crystal  case  theory  remark  result
clean Si(111)-2×2 with adatoms  band of the antisymmetric deformation of GeH3 bonded to Si (2 modes per cell) at the reacting site after the step GeH4(g) → GeH3* + H* (at an adatom and the nearest rest atom (bare Si and bare Si)), 1.5 nm² cell  PBEsol  not checked against measurements; the product may have lower forms; rough, from few k-points  infrared intensity (per cell, summed over both in-plane directions) 70 km/mol
α-cristobalite SiO2(101) with 4.9 single silanols per nm²  band of the rock of CH3 bonded to C (mixed with the wag of CH2 bonded to C and Si; one mode per cell) at the reacting site after the step O-H* + Si(nPr)(OMe)3 → O-Si(nPr)(OMe)2* + MeOH, 1.6 nm² cell  rev-vdW-DF2  not checked against measurements; the product may have lower forms  infrared intensity (per cell, field normal to the surface) 0.6 km/mol